With optB88-vdW//r2SCAN+rVV10, we obtain for MoF6 adsorbed on a full inhibitor layer of ethanol (bound by EtOH + OH* → C2H5O* + H2O; 3.4 per nm²) on amorphous SiO2 film surface with an areal OH density of 4.1/nm² (1.45 nm² cell) (remark: not checked against measurements; one patch of a glass that a learned potential made; the slab has a lower form) an adsorption energy of the intact molecule, negative when bound of -0.50 eV.
With optB88-vdW//r2SCAN+rVV10, we obtain for bis(ethylbenzene)molybdenum adsorbed on a full inhibitor layer of butanethiol (bound by BuSH → C4H9* + S* + ½ H2; 2.7 per nm²), less one molecule per cell, on bare W(110) slab (1.48 nm² cell) (remark: not checked against measurements; a structure isn't fully relaxed) an adsorption energy of the intact molecule, negative when bound of -1.41 eV.